## FeAlGe2 in Pmma
r²SCAN results
remark: the magnetic order is undecided
net magnetic moment: 0.00 μB/atom

## CoIrO3 in P-1
r2SCAN+U results
density: 9.34 g/cm³
energy above competing phases: 117 meV/atom

## Li3Nb3Mo4B20 in Immm
r²SCAN results
bulk modulus: 265 GPa

## TaFe3 in I-42d
r²SCAN results
shear modulus: 106 GPa
Young's modulus: 268 GPa